DFT results

Calculations on a surface Cu atom (bonded to O, and to N of the adsorbate; 0.3 Å below the adsorbate-free surface's top heavy atom) beside intact adsorbed SiMe2(NMe2)2 on pristine Cu2O (111) facet (coverage 0.81 per nm²) with HSE06 ΔSCF on r²SCAN+rVV10 geometries (remark: its lab check passed, but had no case like this; another termination may be more stable; the surface is metastable, as it has a lower form; less sure for a transition metal in a compound) yield a Cu 2p3/2 BE shift from the substrate signal of 0.34 eV.